Within HSE, the lutetium–lutetium complex (Lu_Hf–Lu_Hf) in m-HfO2 (total spin moment of 1 μB in the +1 charge state and 0 μB in the 0 charge state) (remark: the host itself traps this carrier about as well) is found to have a (+/0) level relative to the valence band maximum of 0.47 eV and a donor ionization energy (+/0) of 5.25 eV.